Calculated properties

DFT (r2SCAN) predicts that YGa3Ge in P6_3mc, No. 186 has a net magnetization of 0.00 Bohr magnetons per atom.
DFT (r2SCAN) predicts that InRhVO6 in P-1, No. 2 (remark: the magnetic order is undecided) has a net magnetization of 0.11 Bohr magnetons per atom.
r2SCAN+rVV10 predicts that Zn4PF5 in I4/mcm, No. 140 has a net magnetization of 0.00 Bohr magnetons per atom.
r2SCAN+rVV10 predicts that ScAs3S6 in C2/m has a net magnetization of 0.00 Bohr magnetons per atom.
r2SCAN+rVV10 gives Ni2HfZrS6 in P3m1 (remark: the magnetic order is undecided) a net magnetization of 0.02 Bohr magnetons per atom.
r2SCAN+D4 gives La4SbO4I in Cmmm, No. 65 a net magnetization of 0.00 Bohr magnetons per atom.
DFT (r2SCAN) predicts that Sr3Ni2O6 in R-3c, No. 167 (remark: the magnetic order is undecided) has a net magnetization of 0.18 Bohr magnetons per atom.
DFT (r2SCAN) predicts that Nb2V5Cu3 in Amm2, No. 38 has a net magnetization of 0.04 Bohr magnetons per atom.
r2SCAN+rVV10 predicts that CoRhBi2 in Pmm2 (remark: the magnetic order is undecided) has a net magnetization of 0.48 Bohr magnetons per atom.
DFT (r2SCAN) gives Ba3WAs4 in P-421c a net magnetization of 0.00 Bohr magnetons per atom.
DFT (r2SCAN) gives Hf3O in R-3c a net magnetization of 0.00 Bohr magnetons per atom.
r2SCAN+rVV10 gives Te2S in P2_1, No. 4 a net magnetization of 0.00 Bohr magnetons per atom.
DFT (r2SCAN) predicts that MnIr3 in R-3m has a net magnetization of 0.00 Bohr magnetons per atom.
r2SCAN+rVV10 predicts that NaSr2CdSnBi in P3m1, No. 156 has a net magnetization of 0.00 Bohr magnetons per atom.
r2SCAN+U gives Al8Cr3O15 in P2/m a net magnetization of 0.00 Bohr magnetons per atom.
r2SCAN+rVV10 gives Co2NbMoS6 in C2/m, No. 12 (remark: the magnetic order is undecided) a net magnetization of 0.04 Bohr magnetons per atom.
DFT (r2SCAN) gives Pt2Au2IrO5 in P4_2/mmc, No. 131 a net magnetization of 0.00 Bohr magnetons per atom.
DFT (PBEsol) gives Zr3TaW2TcNiC4 in P4mm, No. 99 a net magnetization of 0.00 Bohr magnetons per atom.
r2SCAN+rVV10 gives Mn3CoP3 in Cmc2_1, No. 36 (remark: the magnetic order is undecided) a net magnetization of 0.27 Bohr magnetons per atom.
DFT (r2SCAN) predicts that Bh-ordered CoPt has a net magnetization of 1.18 Bohr magnetons per atom. As measured, CoPt (tetragonal, P4/mmm) has a saturation moment per atom of 1.18 μB.
HSE06+D3 gives Sb2SeS2 in Pnma, No. 62 a net magnetization of 0.00 Bohr magnetons per atom.
r2SCAN+rVV10 predicts that La2CuMnO6 in P-1, No. 2 has a net magnetization of 0.00 Bohr magnetons per atom.
r2SCAN+U predicts that Fe21Al9O40 in C2, No. 5 has a net magnetization of 1.21 Bohr magnetons per atom.
r2SCAN+rVV10 predicts that MgCoCuZn2As3 in R-3m (remark: the magnetic order is undecided) has a net magnetization of 0.00 Bohr magnetons per atom.
DFT (r2SCAN) gives TcRu3 in Pmma a net magnetization of 0.00 Bohr magnetons per atom.
r2SCAN0 predicts that silica (SiO2) in Ia-3, No. 206 has a net magnetization of 0.00 Bohr magnetons per atom.
r2SCAN+rVV10 gives La2TiWS6 in P2_1, No. 4 a net magnetization of 0.00 Bohr magnetons per atom.
DFT (r2SCAN) gives LiLa4AlTiO10 in Cmc2_1, No. 36 a net magnetization of 0.00 Bohr magnetons per atom.
DFT (r2SCAN) predicts that Ba3Mn4Zn4As4Te5 in P-4m2, No. 115 has a net magnetization of 0.00 Bohr magnetons per atom.
r2SCAN+rVV10 predicts that Y2Zn2Se5 in I-4m2, No. 119 has a net magnetization of 0.00 Bohr magnetons per atom.
hybrid DFT (HSE06) predicts that PdTiO3 in Cmmm, No. 65 has a net magnetization of 0.00 Bohr magnetons per atom.
DFT (r2SCAN) predicts that LaYGa2O6 in Fddd has a net magnetization of 0.00 Bohr magnetons per atom.